rev-vdW-DF2 run on NO adsorbate on the silicon-terminated (112) face of tetragonal-phase MoSi2 (remark: the surface itself rearranges) finished: ΔE_ZPE,ads = 0.06 eV, net Bader charge of the adsorbate = -2.24 e, adsorbate-induced work function change, one adsorbate per 1.24 nm² = 0.21 eV, highest-frequency harmonic mode of the adsorbate = 743 cm⁻¹
rev-vdW-DF2 run on cyclic CH2CH2CH2CH2CH2 adsorbed on Al-terminated Al3Ti(110) finished: ΔE_ZPE,ads = 0 eV, net Bader charge of the adsorbate = -0.09 e, adsorbate-induced work function change, one adsorbate per 1.4 nm² = -0.12 eV, highest-frequency harmonic mode of the adsorbate = 2994 cm⁻¹
rev-vdW-DF2 run on Ru(Me-amd)2(CO)2 adsorbed on Ru(0001), Me-amd: N,N'-dimethylacetamidinate finished: ΔE_ZPE,ads = -0.01 eV, net Bader charge of the adsorbate = -0.91 e, adsorbate-induced work function change, one adsorbate per 1.59 nm² = -1.48 eV, highest-frequency harmonic mode of the adsorbate = 3051 cm⁻¹
rev-vdW-DF2 run on SiCl2(CH3)2 adsorbed on Ir(111) finished: ΔE_ZPE,ads = 0 eV, net Bader charge of the adsorbate = 0.08 e, adsorbate-induced work function change, one adsorbate per 1.03 nm² = -0.63 eV, highest-frequency harmonic mode of the adsorbate = 3033 cm⁻¹
rev-vdW-DF2 run on Mo(321) with adsorbed CH3CH2CH3 finished: ΔE_ZPE,ads = 0 eV, net Bader charge of the adsorbate = -0.05 e, adsorbate-induced work function change, one adsorbate per 1.11 nm² = -0.77 eV, highest-frequency harmonic mode of the adsorbate = 3004 cm⁻¹
rev-vdW-DF2 run on Rh(111) with adsorbed RhI3 finished: ΔE_ZPE,ads = 0.02 eV, net Bader charge of the adsorbate = -0.04 e, adsorbate-induced work function change, one adsorbate per 1.01 nm² = -0.86 eV, highest-frequency harmonic mode of the adsorbate = 160 cm⁻¹
rev-vdW-DF2 run on Hacac adsorbed on Al/Rh-terminated RhAl(110), Hacac: acetylacetone (enol) finished: ΔE_ZPE,ads = 0 eV, net Bader charge of the adsorbate = -1.14 e, adsorbate-induced work function change, one adsorbate per 1.01 nm² = -0.70 eV, highest-frequency harmonic mode of the adsorbate = 3036 cm⁻¹
rev-vdW-DF2 run on PH3* on Ni/Si-terminated NiSi(111) finished: ΔE_ZPE,ads = 0.1 eV, net Bader charge of the adsorbate = 0.15 e, adsorbate-induced work function change, one adsorbate per 1.16 nm² = -0.60 eV, highest-frequency harmonic mode of the adsorbate = 2326 cm⁻¹